First-principles data

| Compound | Space group | System | Theory | Thermopower at 900 K for 10¹⁹ cm⁻³ hole doping within the constant scattering time approximation [μV K⁻¹] | Transport effective mass at a hole density of 10¹⁹ cm⁻³ and 900 K [mₑ] | p-type complexity factor Nv*K* at 900 K and p = 10¹⁹ cm⁻³ | Maximum p-type power factor at 900 K (τ = 10 fs) [μW/(cm K²)] | (S²σ)_max for hole doping along the highest-PF axis (CRTA, τ = 10 fs, T = 900 K) [μW/(cm K²)] | Thermoelectric power factor (PF) anisotropy ratio, best/worst axis, with hole doping optimised for the best axis (T = 900 K) |
|---|---|---|---|---|---|---|---|---|---|
| rhombohedral Sn4TeSe7 | R3m, rhombohedral | temperature: 900, bands: hse06, doping: 19 | Boltzmann transport at a constant relaxation time (r²SCAN's bands fitted to HSE06's, with spin-orbit coupling) | -22 | 1.60 | 1.5 | 31.2 | 41.8 | 1.6 |
| trigonal Li3Sr2NbP4 | P-3m1, trigonal | temperature: 900, bands: hse06, doping: 19 | Boltzmann transport at a constant relaxation time (r²SCAN's bands fitted to HSE06's, with spin-orbit coupling) | 451 | 0.73 | 1.9 | 32.2 | 35.5 | 1.2 |
| tetragonal CdZnAs4 | P4_1, tetragonal | temperature: 900, bands: hse06, doping: 19 | Boltzmann transport at a constant relaxation time (r²SCAN's bands fitted to HSE06's, with spin-orbit coupling) | 486 | 1.53 | 0.9 | 19.6 | 24.2 | 1.4 |
| V2O5 | P42/mbc | temperature: 900, bands: hse06, doping: 19 | Boltzmann transport at a constant relaxation time (r²SCAN's bands fitted to HSE06's, with spin-orbit coupling) | 573 | 6.92 | 0.3 | 10.9 | 22.7 | 4.5 |